Calculated properties

Compound  System  Theory  Remark  BE(Cu 2p3/2) relative to the Fermi edge with single-line experimental calibration [eV]  Cu 2p3/2 relative binding energy (substrate line set to zero) [eV]
pristine copper (111) substrate  surface Cu atom (bonded to 9 Cu, and to O of the adsorbate; 0.1 Å above the adsorbate-free surface's top heavy atom; one of 2 alike) beside intact adsorbed hexafluoroacetylacetone (enol), at a coverage of 1.14/nm²  RPBE ΔSCF on r2SCAN+rVV10 geometries  its lab check passed, but had no case like this  932.41  -0.40